When perovskite CaNiH₃ is calculated with r2SCAN, the highest vibration at Γ, without the longitudinal shift is 1179 cm⁻¹, the lowest optical vibration is 197 cm⁻¹ and the frequency of H in step with its own copies is 994 cm⁻¹.